Computed values

bare Co(0001) versus methylated amorphous SiO₂ (a model of SiOCH), with 2.8 Si-CH₃ and 1.4 OH per nm², initial uptake of bis(ethylcyclopentadienyl)ruthenium after the inhibitor aniline (100 Pa; a layer with a one-molecule gap in each cell wherever it stays), 10 Pa precursor partial pressure; transition-state theory on optB88-vdW//r²SCAN+rVV10 (no better than guessing on published processes) (remark: r2SCAN+rVV10 missed its lab check on sticking probabilities; first steps on ideal surfaces, not a film's selectivity; one patch of a glass that a learned potential made; the limits are for a further step that takes 1 s or no time; the slab may have a lower form; this approach missed its lab check on selectivity; uptake on Co(0001) may be too high; uptake on SiOCH is rough); lower limit of log10 of the uptake rate on Co(0001) over that on SiOCH (150 °C) 14.4; upper limit of log10 of the uptake rate on Co(0001) over that on SiOCH (150 °C) 18.1